{"formula": "SnGaTe", "sg": "R-3m, no. 166", "xc": "rVV10", "single-crystal elastic constant C33 [GPa]": 43.76, "single-crystal elastic constant C44 [GPa]": 10.25, "Hill-averaged Poisson ratio": 0.306}
{"formula": "Sc2InAlC", "sg": "P4/mmm", "xc": "DFT-HSE06", "single-crystal elastic constant C33 [GPa]": 194.6, "single-crystal elastic constant C44 [GPa]": 107.2, "Hill-averaged Poisson ratio": 0.187}